Computed values

| Compound | Symmetry | Case | Theory | Result |
|---|---|---|---|---|
| PtPd3P | C2/m | (001) biaxial strain, ε = +1% | PET-MAD-S 1.6 (machine-learned potential) | strain energy per atom 2.617 meV/atom; ⟨σ∥⟩ (tension positive) 2.747 GPa |
| SrAlGeH | P3m1 | under biaxial strain of +2% in the (10-10) plane, other dimensions fixed | DFT-r2SCAN | strain energy per atom 5.667 meV/atom; ⟨σ∥⟩ (tension positive) 2.331 GPa; directionally averaged hole effective mass (harmonic mean) 0.998 m_e |